cubic indium(III) phosphide (space group F$\bar{4}$3m), S-on-P substitution paired with an O-on-P substitution (SP–OP), charge +1, spin 1/2, about Cs symmetry, nucleus: S with 4 In at 2.63 to 2.72 Å, part of the defect, 2.72 Å from the atom with the most spin | DD-PBE0 on HSE06 geometries (remark: this charge is never the stable one) | quadrupole coupling eQVzz/h of ³³S: 2.57 MHz | net spin on the atom (in its Voronoi cell): 0.028 electrons
alpha-quartz silicon dioxide, Sn-on-Si substitution paired with a S-on-O substitution (SnSi–SO), charge +1, spin 1/2, about C1 symmetry, nucleus: S with 1 Si at 2.17 Å and 1 Sn at 2.45 Å, part of the defect and with the most spin | DD-PBE0 on HSE06 geometries | quadrupole coupling eQVzz/h of ³³S: -34.3 MHz | net spin on the atom (in its Voronoi cell): 0.884 electrons
w-aluminium nitride, N vacancy paired with a S-on-N substitution (VN–SN), charge +1, spin 1/2, about C1 symmetry, nucleus: S with 4 Al at 2.21 to 2.27 Å, part of the defect, 2.27 Å from the atom with the most spin | PBEsol on HSE06 geometries | quadrupole coupling eQVzz/h of ³³S: -3.66 MHz | net spin on the atom (in its Voronoi cell): 0.007 electrons
4H-SiC (space group P63mc), B on C's site next to S on C's site, 4H polytype, charge 0, spin 1/2, on the hexagonal site of C and the quasi-cubic site of C, about C1 symmetry, nucleus: S with 4 Si at 2.16 to 2.28 Å, part of the defect, 2.28 Å from the atom with the most spin | PBEsol on HSE06 geometries (remark: probably depends on the cell's size) | quadrupole coupling eQVzz/h of ³³S: 3.57 MHz | net spin on the atom (in its Voronoi cell): 0.024 electrons
corundum (aluminium oxide), S-on-O substitution (SO), charge +1, spin 1/2, about C2 symmetry, nucleus: S with 4 Al at 2.13 to 2.28 Å, part of the defect and with the most spin | r2SCAN on HSE06 geometries (remark: this charge is never the stable one) | quadrupole coupling eQVzz/h of ³³S: -37.2 MHz | net spin on the atom (in its Voronoi cell): 0.599 electrons
wurtzite gallium(III) nitride (space group P6$_3$mc), S-on-N substitution paired with a Ca-on-Ga substitution (SN–CaGa), charge +1, spin 1/2, about Cs symmetry, nucleus: S with 3 Ga at 2.23 to 2.24 Å and 1 Ca at 2.53 Å, part of the defect, 3.55 Å from the atom with the most spin | PBEsol on HSE06 geometries | quadrupole coupling eQVzz/h of ³³S: 11.5 MHz | net spin on the atom (in its Voronoi cell): 0.008 electrons
monoclinic hafnium dioxide (space group P2$_1$/c), W-on-Hf substitution paired with a S-on-O substitution (WHf–SO), charge -1, spin 3/2, on the O site with 3 Hf at a mean 2.08 Å, about C1 symmetry, nucleus: S with 1 W at 2.29 Å and 2 Hf at 2.40 to 2.49 Å, part of the defect, 2.29 Å from the atom with the most spin | DD-PBE0 on HSE06 geometries | quadrupole coupling eQVzz/h of ³³S: -4.50 MHz | net spin on the atom (in its Voronoi cell): 0.082 electrons
diamond cubic elemental silicon, F in an interstitial position paired with a substitutional S dopant (F$_{i}$–S$_{Si}$), charge 0, spin 1/2, about Cs symmetry, nucleus: S with 3 Si at 2.31 Å and 1 F at 2.47 Å, part of the defect, 2.31 Å from the atom with the most spin | DD-PBE0 on HSE06 geometries (remark: probably depends on the cell's size; sensitive to the k-mesh) | quadrupole coupling eQVzz/h of ³³S: 24.1 MHz | net spin on the atom (in its Voronoi cell): 0.034 electrons